Calculated properties

With r2SCAN, we obtain for SrSc2Te4 in Pnma a net magnetization of 0.00 Bohr magnetons per atom.
Calculations on rhombohedral GaF3 (01-12)/tetragonal CuInSe2 (101) with r2SCAN+rVV10 with HSE06 band edges yield a valence band step from CuInSe2 to GaF3 of -5.80 eV and a conduction band step from CuInSe2 to GaF3 of 1.22 eV.
With HSE06+SOC, we obtain for a Ga0.5625In0.4375Sb/In0.125Al0.375Ga0.5Sb heterostructure on In0.25Al0.75Sb(001) a conduction band step from Ga0.5625In0.4375Sb to In0.125Al0.375Ga0.5Sb of 0.422 eV, a valence band step from In0.125Al0.375Ga0.5Sb to Ga0.5625In0.4375Sb of 0.146 eV, a calculated band gap of Ga0.5625In0.4375Sb of 0.256 eV and a calculated band gap of In0.125Al0.375Ga0.5Sb of 0.824 eV.
With r2SCAN+rVV10, we obtain for D03 LaMg3 (110) grown on orthorhombic Cr3C2 (001) an interfacial work of separation of 2.81 J/m2, a closest atomic contact across the interface of 2.56 Å and a Φ(LaMg3) − Φ(Cr3C2) of -1.21 eV.
Calculations on orthorhombic MoO3 (100)/rhombohedral Bi2Te2Se (0001) with r2SCAN+rVV10 with HSE06 band edges yield a valence band step from Bi2Te2Se to MoO3 of -2.40 eV and a conduction band step from Bi2Te2Se to MoO3 of 0.505 eV.
Calculations on Mo3Ge on top of Ge (110) with r2SCAN with HSE06 band edges yield an n-type Schottky barrier of 0.630 eV and a p-type Schottky barrier of 0.0224 eV.
Calculations on R-3c Al2O3(01-12) on R-3m CdCN2(01-12) with r2SCAN+rVV10 yield an interfacial work of separation of 1.04 J/m2, a closest atomic contact across the interface of 1.98 Å and an interface dipole barrier of 0.996 eV.
Calculations on orthorhombic KAuO2 (011) grown on zinc-blende AlSb (110) with r2SCAN+rVV10 yield an interfacial work of separation of 0.730 J/m2, a closest atomic contact across the interface of 1.76 Å and an interface dipole barrier of -0.401 eV.
With r2SCAN+rVV10 with HSE06 band edges, we obtain for a vertical WS2/WSi2N4 heterostructure of monolayers (remark: this method failed a lab check: barrier for holes) a valence band step from WS2 to WSi2N4 of 0.163 eV.
Calculations on rutile IrO2 (100) grown on monoclinic Ga2Se3 (010), fit 2 with r2SCAN+rVV10 (remark: this method failed a lab check: work of separation) yield an interfacial work of separation of 1.24 J/m2.
Calculations on tetragonal InGaAs2 (112) [zincblende (110)]/cubic Cu3TaSe4 (110) with r2SCAN+rVV10 with HSE06 band edges yield a valence band step from Cu3TaSe4 to InGaAs2 of 0.471 eV and a conduction band step from Cu3TaSe4 to InGaAs2 of -1.36 eV.
Calculations on C49-TiSi2 on top of Ga2AsSb (110) with r2SCAN yield an interface energy of 0.861 J/m2.
Calculations on Fm-3m Pb(100) on Fm-3m SrSe(100) with r2SCAN+rVV10 with HSE06 band edges (remark: this method failed a lab check: a barrier's change between two metals on one substrate) yield an n-type Schottky barrier of 1.16 eV and a p-type Schottky barrier of 1.78 eV.
Calculations on the interface between Ta (110) and Al2O3 (01−12) (corundum structure) with r2SCAN+rVV10 (remark: this method failed a lab check: a work of adhesion's change between two substrates) yield an interfacial work of separation of 2.04 J/m2, a Wad (capped at 2γ_metal) of 2.04 J/m2 and a θc of 107 deg.
With r2SCAN+rVV10 with HSE06 band edges, we obtain for Pnma NiGe(001) on 4H SiC(11-20) (remark: this method failed a lab check: a barrier's change between two metals on one substrate) an n-type Schottky barrier of 1.32 eV and a p-type Schottky barrier of 1.82 eV.
With HSE06+SOC, we obtain for a Ga0.5In0.5Sb/Al0.9375In0.0625Sb heterostructure on GaSb(001) a conduction band step from Ga0.5In0.5Sb to Al0.9375In0.0625Sb of 0.542 eV, a valence band step from Al0.9375In0.0625Sb to Ga0.5In0.5Sb of 0.533 eV, a calculated band gap of Ga0.5In0.5Sb of 0.328 eV and a calculated band gap of Al0.9375In0.0625Sb of 1.40 eV.